* bare TiN(100), reaction C2H6ClSi* → CH3* + CH3ClSi* at a full inhibitor layer of dichlorodimethylsilane (bound by SiMe2Cl2 → SiC2H6Cl* + Cl*; 1.7 per nm²), 1.78 nm² cell: transition-state theory on rev-vdW-DF2//r2SCAN+rVV10 (remark: r2SCAN+rVV10 missed its lab check on layers' densities and losses; faster ways of decomposing weren't searched; the product can fall back, so it assumes a further step that takes 1 s; the products may lie far above their lowest places; with estimated vibrations) log10 of the net rate per site in s⁻¹, ignoring competing reactions (150 °C) -15.6, log10 of the net rate per site in s⁻¹, ignoring competing reactions (250 °C) -12.7, log10 of the net rate per site in s⁻¹, ignoring competing reactions (350 °C) -10.7, log10 of the net rate per site in s⁻¹, ignoring competing reactions (450 °C) -9.2
* bare tungsten(110), reaction [C4H11O3Si]H* + HfCp(NMe2)3 → [C4H11O3Si]Hf(C5H5)(NMe2)2* + HNMe2 (HfCp(NMe2)3 = (cyclopentadienyl)tris(dimethylamido)hafnium) at a full inhibitor layer of butyltrihydroxysilane (bound by Si(nBu)(OH)3 → SiC4H11O3* + ½ H2; 5.4 per nm²), 1.48 nm² cell, gas at 10 Pa: transition-state theory on rev-vdW-DF2//r2SCAN+rVV10 (remark: not checked against measurements; from a constrained structure, not a true saddle; the final products' energy is unknown; with estimated vibrations) log10 of the net rate per site in s⁻¹, ignoring competing reactions (150 °C) -65.6, log10 of the net rate per site in s⁻¹, ignoring competing reactions (250 °C) -54.5, log10 of the net rate per site in s⁻¹, ignoring competing reactions (350 °C) -46.8
* amorphous HfO2 surface of 6.7 OH/nm² carrying the O-WF5* product of the WF6 step O-H* + WF6 → O-WF5* + HF, reaction WF5* + H2 → WHF4* + HF, 1.19 nm² cell, gas at 10 Pa: transition-state theory on optB88-vdW//r2SCAN+rVV10 (remark: not checked against measurements; one patch of a glass that a learned potential made; the precursor's own reaction is doubtful) log10 of the net rate per site in s⁻¹, ignoring competing reactions (150 °C) -17.5, log10 of the net rate per site in s⁻¹, ignoring competing reactions (250 °C) -13.7, log10 of the net rate per site in s⁻¹, ignoring competing reactions (350 °C) -11.2, log10 of the net rate per site in s⁻¹, ignoring competing reactions (450 °C) -9.4
* a-SiO2 with an OH site density of 4.1 sites/nm², reaction Mo(MeCp)(CO)2(NO) → Mo(MeCp)(CO)(NO)* + CO (Mo(MeCp)(CO)2(NO) = dicarbonyl(methylcyclopentadienyl)(nitrosyl)molybdenum) at a full inhibitor layer of bis(dimethylamino)dimethylsilane (bound by SiMe2(NMe2)2 + H* → SiC4H12N* + C2H7N; 2.1 per nm²), 1.45 nm² cell, gas at 10 Pa: transition-state theory on ωB97M-V//r2SCAN+rVV10 (remark: not checked against measurements; an unconfirmed saddle; one patch of a glass that a learned potential made; the separated products may be too high; the slab has a lower form; with estimated vibrations) log10 of the net rate per site in s⁻¹, ignoring competing reactions (150 °C) -14.1, log10 of the net rate per site in s⁻¹, ignoring competing reactions (250 °C) -11.8, log10 of the net rate per site in s⁻¹, ignoring competing reactions (350 °C) -10.2
* bare ruthenium(0001), reaction [C8H17O3P]H* + RuO4 → [C8H17O3P]ORuO2(OH)* at a full inhibitor layer of octylphosphonic acid (bound by OctPO3H2 → PC8H18O3* + ½ H2; 5.7 per nm²), 1.57 nm² cell, gas at 10 Pa: transition-state theory on rev-vdW-DF2//r2SCAN+rVV10 (remark: not checked against measurements; with estimated vibrations) log10 of the net rate per site in s⁻¹, ignoring competing reactions (150 °C) -8.2, log10 of the net rate per site in s⁻¹, ignoring competing reactions (250 °C) -6.8, log10 of the net rate per site in s⁻¹, ignoring competing reactions (350 °C) -5.8